| Crystal | Space group | System | Functional | Remark | Total spin population on the Au atoms [electrons] | Total spin population on the Ga atoms [electrons] | Total spin population on the Si atoms [electrons] |
|---|---|---|---|---|---|---|---|
| diamond cubic Si | Fd-3m | Au on Si's site next to Ga on Si's site, charge 0, spin 1, about C3v symmetry | PBEsol on HSE06 geometries | the ground state is unsure | 0.28 | 0.03 | 1.69 |